Computed values

crystal; space group; case; functional; remark; reduction of the lattice thermal conductivity at 300 K [%]; added thermal resistivity at 300 K [m K/kW]
monoclinic gallium oxide; -; Si interstitial, direction-averaged, q = +4, n_def = 1e20 cm⁻³, carrier-phonon scattering not included; PBEsol (partly with r2SCAN force constants) + T-matrix and Boltzmann transport; "the same calculation in r2SCAN missed its lab check on dopants that give free carriers; the defect's scattering is probably a little low; probably a little high, from the phonon mesh; rough, as a distortion around the defect is nearly unstable"; 49; 58
monoclinic ZrO2; P21/c; Sn on Zr's site, neutral, 1e20 defects/cm³, averaged over directions; HSE06 (partly with r2SCAN force constants) + T-matrix and Boltzmann transport; "the same calculation in r2SCAN missed its lab check; the host's anharmonic force constants fit less well than usual"; 9.8; 10